{"formula": "VTi₅N₆", "sg": "C2/m, #12", "case": "(100) surface plane, 12.6 Å film", "xc": "DFT-LDA", "density of states within about 0.2 eV of the Fermi level [states/eV per atom]": 0.443}
{"formula": "AuMg₃", "sg": "P6₃/mmc, #194", "case": "(0001) surface plane, 4.3 Å film", "xc": "AM05", "remark": "doubtful", "density of states within about 0.2 eV of the Fermi level [states/eV per atom]": 0.359}
{"formula": "Sn₃Ge₂", "sg": "P4/mbm, #127", "case": "(100) surface plane, 12.0 Å film", "xc": "DFT (PBE)", "density of states within about 0.2 eV of the Fermi level [states/eV per atom]": 0.452}
{"formula": "hexagonal close-packed Ag", "case": "(101̄0) surface plane, 4.9 Å film", "xc": "DFT (PBEsol)", "remark": "doubtful", "density of states within about 0.2 eV of the Fermi level [states/eV per atom]": 0.256}
{"formula": "CuO", "sg": "P4₂/mmc, #131", "case": "(101) surface plane, 10.1 Å film", "xc": "r2SCAN meta-GGA", "density of states within about 0.2 eV of the Fermi level [states/eV per atom]": 0.560}
{"formula": "CuAl₂", "case": "(101)-oriented slab, about 8 Å thick", "xc": "r2SCAN meta-GGA", "remark": "doubtful", "density of states within about 0.2 eV of the Fermi level [states/eV per atom]": 0.338}
{"formula": "CoNiSi4", "sg": "I41/amd", "case": "(110) surface, 7.5 Å film", "xc": "r2SCAN meta-GGA", "density of states within about 0.2 eV of the Fermi level [states/eV per atom]": 0.384}
{"formula": "rock salt HfC", "sg": "Fm3̄m, #225", "xc": "DFT-LDA", "density of states within about 0.2 eV of the Fermi level [states/eV per atom]": 0.145}
{"formula": "CdLi", "case": "(111)-oriented slab, about 8 Å thick", "xc": "PBE+D3(BJ)", "density of states within about 0.2 eV of the Fermi level [states/eV per atom]": 0.426}
{"formula": "TiTaSi2", "sg": "Immm", "case": "(100) surface, 7.1 Å film", "xc": "WC", "remark": "doubtful", "density of states within about 0.2 eV of the Fermi level [states/eV per atom]": 0.681}
{"formula": "B1 GeC", "case": "(001) surface plane, 10.8 Å film", "xc": "DFT (PBEsol)", "density of states within about 0.2 eV of the Fermi level [states/eV per atom]": 0.344}
{"formula": "MoVN₂", "sg": "P3̄m1, #164", "case": "(101̄0) surface plane, 7.2 Å film", "xc": "DFT (PBE)", "density of states within about 0.2 eV of the Fermi level [states/eV per atom]": 0.638}
{"formula": "NbSSe", "sg": "P6₃mc, #186", "xc": "MS2", "density of states within about 0.2 eV of the Fermi level [states/eV per atom]": 0.849}
{"formula": "Sn₃CuAu₂", "sg": "P3̄m1, #164", "case": "(101̄0) surface plane, 7.4 Å film", "xc": "DFT (PBE)", "density of states within about 0.2 eV of the Fermi level [states/eV per atom]": 0.560}
{"formula": "NbSiC₂", "sg": "P6₃mc, #186", "case": "(101̄0) surface plane, 8.2 Å film", "xc": "DFT-LDA", "density of states within about 0.2 eV of the Fermi level [states/eV per atom]": 0.277}
{"formula": "TaHf₂C₃", "sg": "Immm, #71", "case": "(010) surface plane, 9.1 Å film", "xc": "r2SCAN meta-GGA", "density of states within about 0.2 eV of the Fermi level [states/eV per atom]": 0.190}
{"formula": "Ti3CN2", "sg": "P-3m1", "case": "(10-10) surface, 7.8 Å film", "xc": "revPBE", "density of states within about 0.2 eV of the Fermi level [states/eV per atom]": 0.404}
{"formula": "MoPt2-type Pt₂V", "xc": "r2SCAN+rVV10", "density of states within about 0.2 eV of the Fermi level [states/eV per atom]": 0.664, "mean Fermi velocity [10⁵ m/s]": 4.821}
{"formula": "Zr₃CN₂", "sg": "P3̄m1, #164", "xc": "DFT-LDA", "density of states within about 0.2 eV of the Fermi level [states/eV per atom]": 0.308}
{"formula": "CdI2-type CoO₂", "case": "isolated sheet, 1 layer", "xc": "PBE+D3(BJ)", "density of states within about 0.2 eV of the Fermi level [states/eV per atom]": 0.710, "spin polarisation near the Fermi level [%]": -89.75, "largest spin moment on one atom [μB]": 0.760}
{"formula": "WMoSi4", "sg": "Cmme", "case": "(110) surface, 3.9 Å film", "xc": "rSCAN", "density of states within about 0.2 eV of the Fermi level [states/eV per atom]": 0.559}
{"formula": "NiCoFe₂", "sg": "P4/mmm, #123", "xc": "BLYP", "density of states within about 0.2 eV of the Fermi level [states/eV per atom]": 1.171, "mean Fermi velocity [10⁵ m/s]": 2.448, "spin polarisation near the Fermi level [%]": -76.72, "largest spin moment on one atom [μB]": 2.654}
{"formula": "IrTiO₄", "sg": "Cmmm, #65", "case": "(100) surface plane, 12.8 Å film", "xc": "vdW-DF-cx", "density of states within about 0.2 eV of the Fermi level [states/eV per atom]": 0.460}
{"formula": "Al₃CoPtIr", "sg": "P4mm, #99", "case": "(110) surface plane, 8.1 Å film", "xc": "DFT (PBE)", "density of states within about 0.2 eV of the Fermi level [states/eV per atom]": 0.618}
{"formula": "Cu3Se2", "sg": "P-421m", "xc": "DFT (PBEsol)", "density of states within about 0.2 eV of the Fermi level [states/eV per atom]": 0.816}
{"formula": "α′-FeCo", "lab value": "ordered moment = 3 μB (CuZn type, for Fe, ordered state)", "xc": "DFT-LDA", "density of states within about 0.2 eV of the Fermi level [states/eV per atom]": 0.807, "spin polarisation near the Fermi level [%]": -65.64, "largest spin moment on one atom [μB]": 2.670}
{"formula": "NiFeBeSi", "sg": "F4̄3m, #216", "case": "(110) surface plane, 3.8 Å film", "xc": "DFT (PBE)", "remark": "doubtful", "density of states within about 0.2 eV of the Fermi level [states/eV per atom]": 0.974}
{"formula": "AlNiCoRu", "sg": "F4̄3m, #216", "xc": "DFT (PBEsol)", "density of states within about 0.2 eV of the Fermi level [states/eV per atom]": 1.007, "mean Fermi velocity [10⁵ m/s]": 1.892, "spin polarisation near the Fermi level [%]": 12.36, "largest spin moment on one atom [μB]": 1.086}
{"formula": "Li2ZnGe", "sg": "F-43m", "case": "(110) surface, 4.3 Å film", "xc": "DFT-LDA", "remark": "doubtful", "density of states within about 0.2 eV of the Fermi level [states/eV per atom]": 0.106}
{"formula": "AlCu₅", "sg": "C2/m, #12", "case": "(100) surface plane, 6.3 Å film", "xc": "DFT (PBE)", "remark": "doubtful", "density of states within about 0.2 eV of the Fermi level [states/eV per atom]": 0.322}
{"formula": "WSiC₂", "sg": "P6₃mc, #186", "xc": "DFT (PBE)", "density of states within about 0.2 eV of the Fermi level [states/eV per atom]": 0.475, "shear modulus (Hill average) [GPa]": 98.39, "Young's modulus (Hill average) [GPa]": 256.9, "elastic constant C11 [GPa]": 389.1, "elastic constant C12 [GPa]": 132.0, "elastic constant C13 [GPa]": 121.5}
{"formula": "Al₆NiCoRu₄", "sg": "Cmmm, #65", "case": "(010) surface plane, 6.2 Å film", "xc": "r2SCAN meta-GGA", "density of states within about 0.2 eV of the Fermi level [states/eV per atom]": 0.532, "spin polarisation near the Fermi level [%]": -10.90, "largest spin moment on one atom [μB]": 1.085}